r²SCAN on HSE06 geometries predicts that the B_{Si}–Ga_{Si} center in alpha-quartz SiO₂ (charge state -1, total spin 1/2, approximate point group C1) has a net spin on all the B atoms of -0.02 electrons, a net spin on all the Ga atoms of -0.01 electrons, a net spin on all the O atoms of 1.02 electrons and a net spin on all the Si atoms of 0.00 electrons.

optB88-vdW//rev-vdW-DF2 predicts that the reaction of adsorbed Si₂H₆ with adsorbed Cl to give adsorbed SiH₃SiH₂ and adsorbed HCl on Rh(111) pre-covered with 4.0 Cl atoms per nm² (simulation cell of 1.01 nm² in the surface plane) (remark: the same calculation in rev-vdW-DF2 missed its lab check on clean surfaces' barriers; an adsorbed state may be short-lived; a bond is so stretched that an adsorbate may be little more than its pieces; the path may rise further; only an estimate, as no saddle converged; further bonds break past the saddle; the top lies below the separated reactants or products) has a reverse activation barrier from the separately adsorbed products of 1.77 eV.

DFT-HSE06 gives the V_{Si}–Oᵢ center in 4H-SiC (4H polytype, charge -1, spin 1/2, on the hexagonal site of Si, about Cs symmetry, nucleus: Si with 4 C at 1.84 to 1.90 Å, 1.84 Å from the atom with the most spin) (remark: the isotropic part lacks core polarization) a principal ²⁹Si hyperfine value (smallest in size) of 29.1 MHz, a principal ²⁹Si hyperfine value (middle in size) of 29.1 MHz and a principal ²⁹Si hyperfine value (largest in size) of 30.7 MHz.

ωB97M-V//r²SCAN+rVV10 predicts that the reaction Si(nPr)(OMe)3 → Si(nPr)(OMe)2* + OMe* (Si(nPr)(OMe)3 = trimethoxy(propyl)silane) on OH-terminated amorphous Ta₂O₅ (4.7 OH nm⁻²) (lateral cell area: 1.27 nm²) (remark: r2SCAN+rVV10 missed its lab check on barriers; one patch of a glass that a learned potential made; the slab has a lower form) has an activation barrier (from the adsorbed state) of 0.87 eV and a transition-state energy (relative to the separated reactants) of -0.87 eV.

rev-vdW-DF2//r²SCAN+rVV10 gives HfCp(NMe2)3 adsorbed on bare monoclinic HfO2(-111) (undissociated, 0.76 molecules/nm²) (remark: not checked against measurements) an adsorption energy (negative if bound) of -2.34 eV.

DFT-HSE06 predicts that 2H-MoSe₂ (monolayer, free-standing), defect: V_Se (remark: not checked against measurements) has a formation energy when neutral (from solid Se) of 2.86 eV, a formation energy when neutral (Mo-rich) of 1.71 eV and a formation energy when neutral (Se-rich) of 2.86 eV.

ωB97X-D3(BJ) predicts that gaseous CrH2 (name: chromium dihydride) has a zero-point energy of 0.249 eV.

CCSD(T)//ωB97X-D3(BJ) gives gaseous Ru(O2CH) (name: (formato)ruthenium) (remark: not checked against measurements) a vertical ionization energy of 8.13 eV, an adiabatic ionization energy of 7.79 eV and an adiabatic electron affinity of 1.20 eV.

harmonic transition-state theory on rev-vdW-DF2 predicts that CH₃CH₂CH(a) → CH₃CH₂C(a) + H(a) on CoSi(100)-Co/Si (remark: this method missed its lab check on barriers) has a log10 of the forward rate constant in s⁻¹ (200 °C) of 7.4, a log10 of the forward rate constant in s⁻¹ (300 °C) of 8.5, a log10 of the forward rate constant in s⁻¹ (400 °C) of 9.2 and a log10 of the backward rate constant in s⁻¹ (300 °C, per site at unit coverages) of 9.8.

r²SCAN ΔSCF on r²SCAN+rVV10 geometries gives an O atom (in F4HOW; bonded to H and W, and to Ga of the surface) of the adsorbed product of the step O-WF5* + H2O → O-WF4(OH)* + HF (earlier: WF6 binds at O-H and loses F as HF) on amorphous InGaZnO4 with 6.9 OH per nm² (coverage 0.86 per nm²) (remark: not checked against measurements; one small patch, and a learned potential made the glass; the surface is metastable, as it has a lower form; the product may have lower forms) a core-level O 1s binding-energy shift (relative to O bonded to 2 H in gaseous H2O) of -2.18 eV, an initial-state part of the O 1s shift (relative to O bonded to 2 H in gaseous H2O) of 0.93 eV and a final-state (screening) part of the O 1s shift (relative to O bonded to 2 H in gaseous H2O) of -3.11 eV.

r²SCAN-D4/SMD//B3LYP-D4 predicts that the aqueous cleavage of the Si-O bond of Si(OH)2F-OSiH3 (a cluster model of SiO2) by HCl (3 further explicit waters, etchant at 1 mol/L, its parts already together, direct path with no adduct) (remark: this method missed its lab check) has a Gibbs energy barrier at 25 °C (largest rise from the reactants or any minimum reached first) of 92.6 kJ/mol and a log10 of the Eyring rate per bond in s⁻¹ (25 °C, 1 mol/L of preassociated etchant) of -3.4.

HSE06 + Boltzmann transport with a constant mean free path gives orthorhombic Li₂Tl in Cmcm (crystal structure from r2SCAN, cell edges a, c, b in order of increasing length) (remark: the same calculation in r2SCAN missed its lab check) an apparent carrier density from the size of the mean Hall coefficient at 295 K of 3.42 ×10²² cm⁻³ and a Hall mobility at 295 K per nm of mean free path of 1.24 cm²/(V s).

LAK on r²SCAN geometries predicts that an O atom (bonded to 2 In and 2 Zn at 2.08 to 2.18 Å) in amorphous oxide with a metal composition of In:Ga:Zn = 1:1:4 (defect-free, melt-quenched sample 2) (remark: such values missed their lab check; a learned potential made the glass; the sign means little, as η is near 1) has a quadrupole coupling C_Q of ¹⁷O of 1.98 MHz.

r²SCAN-D4//ωB97X-D3(BJ) gives gaseous GaCl3(SMe2) (name: trichloro(dimethyl sulfide)gallium) (remark: not checked against measurements) a vertical ionization energy of 9.86 eV, an adiabatic ionization energy (the cation is in loosely held pieces) of 9.14 eV, an adiabatic electron affinity (the anion is in loosely held pieces) of 1.14 eV and an anion vertical detachment energy (the anion is in loosely held pieces) of 3.49 eV.

r²SCAN+rVV10 predicts that a shorted capacitor of wurtzite Al0.67Sc0.33N (0001) between Pt(111) electrodes (8 cation planes thick, ordered alloy with zigzag chains of the rarer cation, fcc Pt strained to fit the film, single domain, with 1 N added for each outermost cation at its top interface, polarized away from the top interface) (remark: not checked against measurements; an interface reacted) has a shift of the top interface's electron barrier from the stoichiometric interface's of 0.38 eV.

RPBE predicts that a fully strained (unrelaxed in-plane) epitaxial Al layer on Au(100) (remark: the same calculation in r2SCAN+rVV10 missed its lab check on wetting) has an energy per atom to add monolayer 1 from the unstrained bulk metal (negative if it wets) of -0.10 eV, an energy per atom to add monolayer 2 from the unstrained bulk metal of -0.12 eV, an energy per atom to add monolayer 3 from the unstrained bulk metal of 0.07 eV, a change in surface energy from the first monolayer, against the bulk metal of -0.19 J/m², a binding energy per atom of the first monolayer against free atoms (positive if bound) of 3.26 eV and an energy per atom to bury the first monolayer under the substrate's top layer of -0.84 eV.

rev-vdW-DF2//r²SCAN+rVV10 gives the reaction In(Me2amd)2* + F* + H(Me2amd)(g) → In(Me2amd)3* + HF(g) (Me2amd = N,N'-dimethylacetamidinate) at a top In atom (originally bonded to 3 O and 3 F) on fluorine-terminated bixbyite-type In₂O₃(111) with a F surface density of 3.4 nm⁻² (lateral cell area of 1.78 nm²) (remark: not checked against measurements; a state may be metastable) a reaction energy of the ligand's uptake of 1.46 eV.

r²SCAN on HSE06 geometries predicts that the C_{O}–Hᵢ center in monoclinic HfZrO₄ in Pc (polar orthorhombic phase, Hf and Zr in alternate (001) planes, charge 0, spin 1/2, on the O site with 2 Hf and 1 Zr at a mean 2.11 Å, about C1 symmetry, nucleus: Zr with 6 O at 2.05 to 2.29 Å and 1 C at 2.30 Å, 2.3 Å from the atom with the most spin) (remark: this charge is never the stable one; the isotropic part lacks core polarization; in a test radical the isotropic part was over 25% off the all-electron value) has an axial ⁹¹Zr hyperfine coupling b (A∥ = a + 2b) of -9.52 MHz.

DFT-r2SCAN predicts that an In atom (bonded to 5 O; 3.95 Å from the defect) at an O vacancy holding one H (charge -1; as H on metal; the missing O was bonded to 3 Ga; nearest metals Ga at 2.1 Å, Ga at 2.2 Å, Ga at 2.3 Å, Ga at 3.1 Å and Ga at 3.7 Å) in a-In-Ga-O (cation ratio In:Ga = 1:5) (remark: not checked against measurements; a learned potential made the glass; metals trap two of the electrons, and in HSE06 such forms are almost never as stable as charge +1; includes a lasting rearrangement of the glass; without the cell's charged background, about 0.2 eV higher per unit of positive charge; with the core hole its sign may differ) has an initial-state In 1s binding-energy shift (relative to its element's mean in the defect-free film) of 0.13 eV and an initial-state In 1s binding-energy shift (relative to the same atom without the defect) of 0.13 eV.

ωB97M-V//ωB97X-D3(BJ) gives gaseous FeF2(CO)4 (name: tetracarbonyldifluoroiron) (remark: not checked against measurements; a ground state's spin is unsure) a vertical ionization energy of 9.48 eV and an adiabatic ionization energy of 8.35 eV.

ωB97M-V/SMD//B3LYP-D4 gives the second intermediate in the aqueous cleavage of the Si-O bond of Si(NHSiH3)(OSiH3)(OH)-OSiH3 (a cluster model of silicon oxynitride) by water (3 further explicit waters, in pure water, associative path; at this point: adduct) a Si-O Wiberg bond order (bond to the leaving group) of 0.51, an intrinsic atomic orbital charge on the central Si of 1.81 e and an intrinsic atomic orbital charge on the leaving O of -1.01 e.

DFT (LDA) gives the anatase phase of TiO₂ (pseudomorphic (112) layer, biaxial strain ε∥ = +3%, C2/c, indexed on the ideal anatase cell with b ≥ a) (remark: the same calculation in PBEsol on the r2SCAN+rVV10 structure missed its lab check) an optical permittivity along a of 6.91, an optical permittivity along b of 6.91 and an optical permittivity along c of 6.39.

DD-PBE0 predicts that a single O₂ molecule in an interstitial position in amorphous 2:1 In-Ga oxide (remark: a learned potential made the glass; not checked against measurements, and a related check on crystals missed) has a standard deviation over sites beside voids of the effective correlation energy U of 0.53 eV.

RPBE//r²SCAN+rVV10 gives the ligand transfer F* + Zn(CH3)2 → CH3* + ZnF(CH3), which hands CH3 to a top Zn atom (originally bonded to 4 F and 1 O) on fluorinated wurtzite ZnO(10-10), with 11.9 F per nm² (1.34 nm² cell) (remark: not checked against measurements; other bonds change too; the surface is metastable, as it has a lower form) a reaction energy (from the separated reactants to the separated products) of 0.57 eV, a reaction energy (from the separated reactants to the adsorbed products, before desorption) of 0.45 eV and a desorption energy of the gaseous product of 0.12 eV.

r²SCAN+rVV10 gives the removal of one surface atom as AlF3(g) on fluorinated α-Al₂O₃(0001) (15.3 bridging F/nm²) after adsorption of 5.8 HF/nm² (lateral cell area of 1.37 nm²) (remark: not checked against measurements; a rebuilt layer, which a real surface needn't reach; an upper bound) a removal energy (at the easiest site found, with any ligands taken from the surface) of 3.34 eV.

harmonic transition-state theory on optB88-vdW//rev-vdW-DF2 predicts that the reaction CH3O* → HCHO* + H* on Si-terminated TaSi2(10-12) (remark: the same calculation in rev-vdW-DF2 missed its lab check on barriers; the surface itself rearranges) has a log10 of the backward rate constant in s⁻¹ (300 °C, per site at unit coverages) of 1.4.

RPBE on r²SCAN geometries predicts that Pt on W's site in amorphous WN (mean over sites) (remark: not checked against measurements; a learned potential made the glass) has a substitution energy (against bulk Pt and bulk W) of 1.22 eV.

HSE06 on r²SCAN+rVV10 geometries gives polar orthorhombic (Pca21) Hf0.5Zr0.5O2 with Zn on 6.25% of the cation sites and compensating vacancies on 3.12% of the O sites (stress-free, one quasi-random Hf15Zr15Zn2O62 cell) (remark: not checked against measurements) a calculated band gap (counting any defect levels) of 5.2 eV.

DD-PBE0 on HSE06 geometries predicts that the Ge_{Si}–V_{Si} center in diamond cubic Si (+1 charge state, S = 1/2, symmetry close to Cs) (remark: sensitive to the k-mesh) has a net spin on all the Ge atoms of 0.06 electrons and a net spin on all the Si atoms of 0.94 electrons.

harmonic transition-state theory on RPBE//rev-vdW-DF2 gives the surface reaction CCH₂CH₂CO* + O* ⟶ CCHCH₂CO* + OH* on the Ru(0001) slab a log10 of the forward rate constant in s⁻¹ (200 °C, per site at unit coverages) of -4.4, a log10 of the forward rate constant in s⁻¹ (300 °C, per site at unit coverages) of -1.4, a log10 of the forward rate constant in s⁻¹ (400 °C, per site at unit coverages) of 0.7 and a log10 of the backward rate constant in s⁻¹ (300 °C, per site at unit coverages) of 5.4.

ωB97M-V/C-PCM//B3LYP-D4 predicts that the oxidation of the Ge–Sn bond in the GeSn cluster model GeF₃-SnH₃ by H₂O₂ in aqueous solution (with 3 extra water molecules treated explicitly, 1 mol L⁻¹ etchant, oxidation via a multistep mechanism) (remark: this method missed its lab check; the change with temperature is unreliable) has a log10 of the Eyring rate per bond in s⁻¹ (80 °C, 1 mol/L of etchant) of -2.0.

PBEsol ΔSCF on HSE06 geometries gives the mean line of the regular C atoms inside the 4H-SiC in a stack of SiO2 on the polar faces of 4H-SiC (remark: one small model of the interface) a core-level C 1s binding energy (from the valence band maximum of 4H-SiC, calibrated to one measured line) of 282.26 eV.